Crystal  Symmetry  System  Functional  Remark  Result  experiment
Zr5CrSb2  I4/mcm  (100) surface  RPBE  -  RPBE molecular adsorption energy of N$_2$ -2.51 eV  -
Gd$_5$N  C2/m, #12  -  r2SCAN+rVV10  -  magnetic moment 0.00 μB per atom  -
Hf2Si  I4/mcm  -  r²SCAN  -  equilibrium crystal shape (ECS) elongation 1; Wulff shape flatness 1.043; area-weighted mean surface energy from the Wulff construction 2.30 J/m²; E$_f$ of a 5 nm nanoparticle -0.455 eV atom⁻¹; sphericity of the equilibrium crystal shape 0.96  -
SnSb$_3$(0001) surface  R$\bar{3}$m, #166  -  RPBE  relaxed again to a volume 9% larger than its try's  ΔE_O (RPBE) 1.10 eV  -
Na$_3$Ti$_8$O$_{16}$  Pm, #6  -  r²SCAN  -  E$_f$ -3.08 eV atom⁻¹  -
LiZnN  F-43m  -  r2SCAN+rVV10  -  ρ 5.03 g/cm³; signed distance to the hull of all other phases (positive above) -100 meV/atom; atomization energy per atom 3.12 eV atom⁻¹  density = 4.61 g/cm³ (antifluorite type)
ErBiCl$_6$  C2, #5  -  r2SCAN+rVV10  4f levels left out  calculated bandgap 4.46 eV  -
Sc$_5$BSe$_4$  C2/m, #12  -  r²SCAN  -  ρ 4.71 g/cm³; signed distance to the hull of all other phases (positive above) 14 meV/atom; atomization energy per atom 5.29 eV atom⁻¹; density of states at the Fermi level 0.33 per eV per atom  -
L12 ScPt$_3$(211) surface  Pm$\bar{3}$m, #221  -  r2SCAN+rVV10  -  surface energy σ 2.59 J/m²  -
Mo$_2$NiP  C2/m, #12  -  r²SCAN  -  G 100 GPa; modulus of elasticity in tension 266 GPa  -
Nb$_2$CBi$_2$(0001) surface  R$\bar{3}$m, #166  -  r2SCAN+D4  -  surface energy σ 0.16 J/m²  -
Y$_2$SiSe  I4$_1$/amd, #141  neutral vacant Se site (VSe)  r2SCAN+rVV10  -  vacancy-induced Δμ$_{tot}$ 0.00 μ_B  -
MgIn3  Pm-3m  -  r2SCAN+rVV10  -  magnetic moment 0.00 μB per atom  -
NiWO4  P2/c  (010) surface  r²SCAN  -  ΔE$_{ads}$(H$_2$O) at a metal/metalloid cation site -0.98 eV; ΔE$_{ads}$(CO) at a metal/metalloid cation site -0.67 eV; adsorption energy difference (CO minus H$_2$O) at a metal or metalloid cation site 0.31 eV  -
Ti$_4$SiN$_2$  P6$_3$/mmc, #194  -  r²SCAN  -  E$_f$ -1.33 eV atom⁻¹  -
Hf$_4$N$_3$  R3m, #160  F interstitial defect (F$_{i}$)  r²SCAN  -  E$_{bind}$ (single F interstitial) 3.62 eV; partial atomic volume of a single added F atom 7.3 Å3; difference in total cell magnetic moment (with minus without one interstitial F atom) -1.82 μ_B  -
Nb$_3$AsSe$_3$  P6$_3$/m, #176  -  r²SCAN  -  bulk modulus B$_0$ 84 GPa  -
Sc16Ge15O50(CO6)  R-3m  -  r²SCAN  -  E$_f$ -2.67 eV atom⁻¹  -
ScCrC$_2$  Pnma, #62  -  GGA-PBEsol  -  bulk modulus B$_0$ 233 GPa  -
Y$_4$CN  R$\bar{3}$m, #166  -  r²SCAN  -  bulk modulus B$_0$ 72 GPa  -
cubic barium disilicide(310) surface  -  -  r²SCAN  -  surface energy σ 0.77 J/m²  -
V$_4$GaC$_3$  P6$_3$/mmc, #194  Co interstitial defect (Co$_{i}$)  LDA  -  E$_{bind}$ (single Co interstitial) -1.82 eV; partial atomic volume of a single added Co atom 8.6 Å3; difference in total cell magnetic moment (with minus without one interstitial Co atom) 0.00 μ_B  -
Ac$_3$AlSe$_6$(110) surface  Cmc2$_1$, #36  -  band alignment in G0W0 (on r2SCAN's bands)  -  ionisation energy of the most stable surface (G₀W₀) 6.46 eV; EA (G0W0) 3.08 eV  -
epsilon-titanium monoxide  -  -  r²SCAN  -  E$_f$ -2.82 eV atom⁻¹  TiO (phase not stated): formation enthalpy = -542.7 kJ/mol, or -2.812 eV/atom (298.15 K)